DFT results

NbPtCu [P-6m2, No. 187], (11-20) face, 4.3 Å film
functional: DFT (PBEsol)
WF: 4.97 eV

HfSnPt2S8 [Cm, No. 8], Bi substitutional on Sn, 1 in 4
functional: HSE06+D3(BJ)
calculated E_gap (HOMO-LUMO): 0.640 eV
cell spin magnetic moment: 1 Bohr magnetons
maximum atom-resolved spin moment: 0.145 Bohr magnetons

NbSiC2 [Pmn21, No. 31], (100) face, 6.3 Å film
functional: r2SCAN meta-GGA
avg. NN distance rNN: 1.877 Å
vertical distance between the film's topmost and bottommost nuclei: 4.694 Å
minimum atomic pair distance r_min: 1.789 Å

Y6Al2N [Fm-3m, No. 225], (111) face, 11.0 Å film
functional: DFT (PBEsol)
WF: 3.57 eV

Ta2O5 [C2/m, No. 12]
functional: MACE-MPA-0 (machine-learned potential)
K0: 70 GPa

CeAgAs2 [P4/nmm, No. 129], (100) face, 6.1 Å film
functional: r2SCAN meta-GGA
WF: 3.93 eV

Sr2YS3 [P-3m1], (11-20) surface, 8.1 Å film
functional: HISS
WF: 1.94 eV

Hf2ZrS3Se3 [P31m]
functional: rev-vdW-DF2
electron effective mass: 0.55 m0

AgCu2PS4 [Pmn21], Co substituting for P, 1 in 4
functional: HSE06 hybrid DFT
calculated max. energy gap near EF: 1.281 eV
calculated E_gap (HOMO-LUMO): 0.939 eV

Cs2ThH2S4 [P-1, No. 2], (110) face, 9.8 Å film
functional: optPBE-vdW
remark: doubtful: it includes the strain energy of another functional's geometry
specific surface energy: 0.44 J m⁻²

TiW2 [I4/mmm, No. 139], (100) face, 11.0 Å film
functional: r2SCAN meta-GGA
density of states within about 0.2 eV of the Fermi energy: 0.917 states/eV per atom

TiPo [P63/mmc, No. 194], (11-20) face, 5.6 Å film
functional: r2SCAN meta-GGA
avg. NN distance rNN: 2.758 Å
vertical distance between the film's topmost and bottommost nuclei: 4.306 Å
minimum atomic pair distance r_min: 2.688 Å

HfTa5C6 [P-3m1, No. 164], neutral Hf-on-Ta antisite defect (site 2 of 3), 48-atom cell
functional: mBEEF
density of states within about 0.4 eV of the Fermi energy: 0.292 states/eV per atom

HfZr2Zn3 [P4/mmm, No. 123], (110) face, 11.6 Å film
functional: HSE06 hybrid DFT
density of states within about 0.2 eV of the Fermi energy: 0.482 states/eV per atom

beta-RbCrCl3, (100) face, 6.0 Å film
functional: SOGGA
remark: not the ground state
magnetization M: 0.80 μ_B/atom

SrCa3Cu4 [P3m1, No. 156], Ag substitutional on Cu (site 2 of 4), 1 in 16
functional: HSE12
density of states within about 0.4 eV of the Fermi energy: 0.480 states/eV per atom

Ta4SeS [Imma]
functional: r2SCAN+D3(BJ)
formation energy per atom: -0.62 eV per atom

CsMgAgSe2 [C2/m, No. 12], neutral Ag-on-Mg antisite defect, 30-atom cell
functional: LAK
calculated max. energy gap near EF: 2.670 eV
calculated E_gap (HOMO-LUMO): 0.000 eV

ScHfSb [P4/nmm, No. 129], In substitutional on Sb, 1 in 8
functional: r2SCAN meta-GGA
unit-cell edge length a: 4.221 Å
lattice parameter c: 7.739 Å
average bond length at the dopant site (9 nearest neighbors): 3.003 Å
relative change in mean atomic volume: 0.635 %

I [Cmcm, No. 63], neutral vacancy (site 2 of 2), 32-atom cell, from the pure elements
functional: SCAN
remark: doubtful: it includes the strain energy of another functional's geometry
formation enthalpy: 0.94 eV

SrRuP [P4/nmm, No. 129], (100) face, 10.0 Å film
functional: HSE06 hybrid DFT
WF: 3.29 eV

SrH2S2 [P-3m1], sheet, 2 layers
functional: HSE06+D3
electron affinity χ: 1.11 eV

Ca2LaTaN4 [Pmn21, No. 31], Si substitutional on N (site 3 of 3), 1 in 16
functional: HSE06 hybrid DFT
calculated max. energy gap near EF: 1.280 eV
calculated E_gap (HOMO-LUMO): 0.902 eV
cell spin magnetic moment: 1 Bohr magnetons
maximum atom-resolved spin moment: 0.299 Bohr magnetons

TiTaNbC3 [P3m1], neutral C vacancy (site 3 of 6), 48-atom cell, from the pure elements
functional: DFT (PBEsol)
formation enthalpy: 0.75 eV